Calculated properties

[r2SCAN] Ta7Nb8TlC16 [P-1], (01-3) surface: surface energy = 1.47 J/m2
[r2SCAN] Fe5SiB2 [I4/mcm], (102) surface: surface energy = 2.35 J/m2
[r2SCAN] LaIr2Al9 [I41/amd], (101) surface: surface energy = 1.13 J/m2
[r2SCAN] Ga31SbO48 [P1], (110) surface: surface energy = 1.18 J/m2
[r2SCAN] orthorhombic Zr4CN (2 1 1) [Imma]: surface energy = 2.00 J/m2
[r2SCAN] tetragonal PdAg3 (1 1 2) [I4/mmm]: surface energy = 1.04 J/m2
[r²SCAN+rVV10] WC-type RuB (30-31): surface energy = 3.50 J/m2
[r2SCAN] cubic Mg16TeS15 (1 1 0) [I-43m]: surface energy = 0.62 J/m2